Compound; Symmetry; System; Method; Computed band gap [eV]
Cd2Sn2STe3; P4/mmm; at the lattice parameters of Pb2Sn2STe3; DFT-LDA; 0.0